Calculated properties

SevenNet-0 (machine-learned potential) run on SrGeN2 in No. 122, neutral Ge antisite on the Sr site (GeSr), 32-atom simulation cell, with respect to the elemental phases finished: formation energy = 2.8 eV
r2SCAN meta-GGA run on NbW4AlN6 in No. 156, neutral Al antisite on the W site (AlW) (site 3 of 4), 48-atom simulation cell, with respect to the elemental phases finished: formation energy = -1.0 eV
optB88-vdW run on Hg3ZnS4 in P-43m, neutral Zn vacancy, 32-atom cell, from the pure elements (remark: doubtful: it includes the strain energy of another functional's geometry) finished: formation energy = 3.3 eV
PET-OMat-S (machine-learned potential) run on La2Pd3InSi4 in No. 115, neutral Pd antisite on the La site (PdLa), 30-atom simulation cell, with respect to the elemental phases finished: formation energy = 3.6 eV
r2SCAN meta-GGA run on WTiSi3C5 in No. 156, neutral C vacancy (VC) (next to 1 Si and 3 Ti), 40-atom simulation cell, with respect to the elemental phases finished: formation energy = 1.8 eV
MACE-MPA-0 (machine-learned potential) run on Ti4P3 in I-43d, neutral Ti interstitial, 28-atom cell, P-rich finished: formation energy = 6.4 eV
DFT-LDA run on CoVS3 in No. 11, neutral S vacancy (Vac_S) (4-fold site), 30-atom simulation cell, with respect to the elemental phases (remark: doubtful: it includes the strain energy of another functional's geometry) finished: formation energy = 2.9 eV
r2SCAN meta-GGA run on ordered InP0.5Sb0.5 in No. 6, neutral In vacancy (VIn) (site 5 of 6), 24-atom simulation cell, with respect to the elemental phases finished: formation energy = 3.2 eV
DFT (PBEsol) run on CuGaSnSe4 in No. 82, neutral Se vacancy (VSe), 35-atom simulation cell, with respect to the elemental phases finished: formation energy = 1.6 eV
HSE06 hybrid DFT run on KNa2SbCl6 in No. 146, neutral native K interstitial (K_i), 30-atom simulation cell, with respect to the elemental phases (remark: doubtful: it includes the strain energy of another functional's geometry) finished: formation energy = -0.5 eV
HSE06 hybrid DFT run on SrMgPdSi2 in No. 119, neutral Pd antisite on the Si site (PdSi), 25-atom simulation cell, with respect to the elemental phases (remark: doubtful: it includes the strain energy of another functional's geometry) finished: formation energy = -0.1 eV
DFT (PBEsol) run on Ca3BPO3 in No. 194, neutral P antisite on the B site (PB), 48-atom simulation cell, with respect to the elemental phases finished: formation energy = 1.8 eV
optB88-vdW run on Cd4Hg2Se3Te3 in No. 6, neutral Cd vacancy (VCd) (next to 1 Se and 3 Te), 24-atom simulation cell, with respect to the elemental phases (remark: doubtful: it includes the strain energy of another functional's geometry) finished: formation energy = 1.7 eV
r2SCAN meta-GGA run on Mg6CrS8 in No. 225, neutral S vacancy (VS) (6-fold site), 30-atom simulation cell, with respect to the elemental phases finished: formation energy = 0.9 eV
HSE06 hybrid DFT run on ZrTi2Fe3 in No. 123, neutral Ti vacancy (VTi), 54-atom simulation cell, with respect to the elemental phases (remark: doubtful: it includes the strain energy of another functional's geometry) finished: formation energy = 4.6 eV
DFT (PBEsol) run on Y3Sc2InN6 in P-3m1, neutral Y vacancy (site 1 of 2), 48-atom cell, from the pure elements (remark: doubtful) finished: formation energy = 9.0 eV
r2SCAN meta-GGA run on ordered Hf2.5Ti2.5Ge3 in No. 38, neutral O interstitial defect (O_i), 32-atom simulation cell, with respect to the elemental phases (remark: doubtful) finished: formation energy = -5.6 eV
PBEsol+D3(BJ) run on Sb6S2Se3Te4 in No. 1, neutral Se vacancy (VSe) (site 2 of 3), 30-atom simulation cell, with respect to the elemental phases (remark: doubtful: it includes the strain energy of another functional's geometry) finished: formation energy = 1.6 eV
PET-MAD-S 1.6 (machine-learned potential) run on Cs2AgPbCl6 in I4/m, neutral Pb vacancy, 40-atom cell, from the pure elements finished: formation energy = 4.0 eV
r2SCAN meta-GGA run on La6YSe8 in No. 139, neutral Se vacancy (VSe) (6-fold site), 30-atom simulation cell, with respect to the elemental phases finished: formation energy = 5.0 eV
DFT (PBEsol) run on Ti2Se3 in No. 148, neutral H interstitial defect (H_i), titanium-rich, 30 atoms/cell finished: formation energy = 0.6 eV
r2SCAN meta-GGA run on Cr5Ir in P4/mmm, neutral Ir vacancy, 24-atom cell, Cr-rich (remark: doubtful) finished: formation energy = 1.7 eV
SevenNet-0+D3(BJ) (machine-learned potential) run on TaNb5As2P4 in No. 1, neutral As antisite on the Nb site (AsNb) (site 5 of 5), 48-atom simulation cell, with respect to the elemental phases finished: formation energy = 2.1 eV
r2SCAN meta-GGA run on Sc2In3Ga3N8 in No. 8, neutral Sc vacancy (VSc) (site 2 of 2), 32-atom simulation cell, with respect to the elemental phases (remark: doubtful: the cell, or its vacuum, may be too small for this result) finished: formation energy = 9.5 eV